First-principles data

At the r²SCAN level, an O atom (bonded to 2 Ga and 1 Zn; to 2 Ga and 2 Zn without the defect; 2.70 Å from the defect) at interstitial H (charge -1; as a hydroxyl; nearest metals Zn at 2.4 Å, Ga at 2.4 Å, Ga at 2.6 Å, Ga at 2.8 Å and Zn at 3.1 Å) in amorphous In-Ga-Zn oxide (In:Ga:Zn = 1:3:6) (remark: such values missed their lab check; a learned potential made the glass; metals trap two of the electrons, and in HSE06 such forms are almost never as stable as charge +1) shows a quadrupole coupling C_Q of ¹⁷O of 4.08 MHz and a field-gradient asymmetry η of 0.61.
According to r²SCAN, an O atom (bonded to 2 In and 2 Zn; to 3 In without the defect; 2.61 Å from the defect) at an O vacancy with one H 2.3 Å away (charge -1; as H on metal; the missing O was bonded to 3 In and 1 Ga; the metals nearest to the vacant site are In at 1.9 Å, In at 1.9 Å, Ga at 2.1 Å, In at 2.6 Å and Ga at 3.6 Å) in InGaZnO4 with an amorphous structure (remark: such values missed their lab check; a learned potential made the glass; it may ionize in a larger cell; metals trap two of the electrons, and in HSE06 such forms are almost never as stable as charge +1) has a quadrupole coupling C_Q of ¹⁷O of 5.30 MHz and a field-gradient asymmetry η of 0.39.
According to r²SCAN, an O atom (bonded to 1 In and 2 Ga; 2.68 Å from the defect) at an O vacancy (charge 0; the missing O was bonded to 3 Ga; nearest metals Ga at 1.5 Å, Ga at 1.6 Å, Ga at 2.6 Å, In at 3.1 Å and Ga at 3.4 Å) in amorphous InGaO_x (In/Ga = 1/2) (remark: such values missed their lab check; a learned potential made the glass) has a quadrupole coupling C_Q of ¹⁷O of 5.37 MHz and a field-gradient asymmetry η of 0.43.
At the r²SCAN level, an O atom (bonded to 4 In; 3.25 Å from the defect) at interstitial H (charge -1; as a hydroxyl; nearest metals Zn at 2.5 Å, Zn at 2.7 Å, In at 2.8 Å, In at 2.8 Å and In at 2.9 Å) in amorphous InZnO_x (In/Zn = 5/1) (remark: such values missed their lab check; a learned potential made the glass; it may ionize in a larger cell; metals trap two of the electrons, and in HSE06 such forms are almost never as stable as charge +1) shows a quadrupole coupling C_Q of ¹⁷O of 2.49 MHz and a field-gradient asymmetry η of 0.34.
According to r²SCAN, an O atom (bonded to 1 In and 4 Zn; to 4 Zn without the defect; 3.24 Å from the defect) at interstitial H (charge +1; as a hydroxyl; nearest metals Zn at 2.4 Å, Zn at 2.5 Å, In at 2.5 Å, Ga at 2.7 Å and In at 2.7 Å) in amorphous InGaZnO_x (In/Ga/Zn molar ratio 2/1/3) (remark: such values missed their lab check; a learned potential made the glass; includes a lasting rearrangement of the glass; the sign means little, as η is near 1) has a quadrupole coupling C_Q of ¹⁷O of 2.71 MHz and a field-gradient asymmetry η of 0.97.
According to LAK on r2SCAN geometries, an O atom (bonded to 3 Ga at 1.87 to 1.89 Å) in amorphous GaZnO_x (Ga/Zn = 2/1) (pristine structure from quench run 6) (remark: such values missed their lab check; a learned potential made the glass) has a quadrupole coupling C_Q of ¹⁷O of 5.27 MHz.
At the r2SCAN with semicore states level, an O atom (bonded to 3 Ga at 1.82 to 2.00 Å) (the higher in coupling of 2 such) in Ga2O3 with an amorphous structure (pristine structure from quench run 7) (remark: such values missed their lab check; a learned potential made the glass) shows a quadrupole coupling C_Q of ¹⁷O of 6.62 MHz.
At the LAK on r2SCAN geometries level, an O atom (bonded to 1 In and 3 Zn; 3.26 Å from the defect) at an O vacancy with one H 3.2 Å away (charge -1; as H on metal; the missing O was bonded to 1 In, 1 Ga and 1 Zn; the metals nearest to the vacant site are In at 1.7 Å, In at 2.0 Å, In at 2.3 Å, Zn at 2.3 Å and Zn at 3.7 Å) in amorphous InGaZnO_x (In/Ga/Zn molar ratio 5/1/6) (remark: such values missed their lab check; a learned potential made the glass; the structure isn't a minimum in HSE06; metals trap two of the electrons, and in HSE06 such forms are almost never as stable as charge +1) shows a quadrupole coupling C_Q of ¹⁷O of 2.15 MHz.
According to r²SCAN, an O atom (bonded to 4 Zn; to 5 Zn without the defect; 3.37 Å from the defect) at interstitial H (charge +1; as a hydroxyl; nearest metals Ga at 2.4 Å, Zn at 2.4 Å, Zn at 2.5 Å, Ga at 2.6 Å and Zn at 2.7 Å) in amorphous Ga-Zn oxide (Ga:Zn = 1:5) (remark: such values missed their lab check; a learned potential made the glass) has a quadrupole coupling C_Q of ¹⁷O of -2.43 MHz and a field-gradient asymmetry η of 0.58.
At the r²SCAN level, an O atom (bonded to 2 Ga and 1 Zn; 3.07 Å from the defect) at interstitial H (charge +1; as a hydroxyl; nearest metals Ga at 2.4 Å, Ga at 2.5 Å, Ga at 2.5 Å, Zn at 3.0 Å and Ga at 3.1 Å) in amorphous Ga-Zn oxide (Ga:Zn = 5:1) (remark: such values missed their lab check; a learned potential made the glass) shows a quadrupole coupling C_Q of ¹⁷O of 4.78 MHz and a field-gradient asymmetry η of 0.36.
At the r²SCAN level, an O atom (bonded to 1 In and 2 Ga; 3.03 Å from the defect) at an O vacancy holding two H (charge 0; as two H on metals; the missing O was bonded to 2 In, 1 Ga and 1 Zn; nearest metals Zn at 1.7 Å, Ga at 2.0 Å, In at 2.8 Å, In at 2.8 Å and In at 3.2 Å) in amorphous InGaZnO_x (In/Ga/Zn molar ratio 3/2/1) (remark: such values missed their lab check; a learned potential made the glass; includes a lasting rearrangement of the glass) shows a quadrupole coupling C_Q of ¹⁷O of 6.29 MHz and a field-gradient asymmetry η of 0.43.
According to r²SCAN, an O atom (bonded to 4 In; 2.91 Å from the defect) at interstitial H (charge -1; as a hydroxyl; nearest metals In at 2.5 Å, In at 2.6 Å, In at 2.7 Å, In at 2.8 Å and In at 2.9 Å) in In2O3 with an amorphous structure (remark: such values missed their lab check; a learned potential made the glass; it may ionize in a larger cell; metals trap two of the electrons, and in HSE06 such forms are almost never as stable as charge +1; includes a lasting rearrangement of the glass) has a quadrupole coupling C_Q of ¹⁷O of 1.67 MHz and a field-gradient asymmetry η of 0.87.